{"formula": "intermetallic PdSn2", "sg": "Fm-3m", "case": "neutral point defect Va_Pd", "xc": "DFT-r2SCAN", "change of the net moment by a vacancy [μB]": 0.00}
{"formula": "YHf6Pt7Ge7", "sg": "R3", "case": "neutral Hf vacancy", "xc": "DFT-r2SCAN", "change of the net moment by a vacancy [μB]": 0.00}